Computed values

Task: estimate the GGA-PBEsol result for HgMg2ZnS2Te2 in P1.
Answer: mixing enthalpy with respect to Cm HgZn₃S₂Te₂ and Cm HgMg₃S₂Te₂ 29.79 meV/atom

Task: estimate the HSEsol result for Hg₂Mg₅ZnS₄Te₄ in P1, triclinic (remark: doubtful: it includes the strain energy of another functional's geometry).
Answer: mixing enthalpy with respect to Cm HgZn₃S₂Te₂ and Cm HgMg₃S₂Te₂ 14.56 meV/atom

Task: estimate the GGA-PBEsol result for Hg₂MgZn₅S₄Te₄ in P1, triclinic.
Answer: mixing enthalpy with respect to Cm HgZn₃S₂Te₂ and Cm HgMg₃S₂Te₂ -13.31 meV/atom